double perovskite Ba$_2$LuNbO$_6$ was studied in BEEF-vdW, where its lowest zone-centre optic mode frequency (negative when imaginary) equals -45.05 cm^-1. Within r2SCAN+rVV10, CaGeCl4 [C2/m] (remark: without LO-TO splitting) is found to have a highest optical phonon frequency at Γ of 267 cm^-1.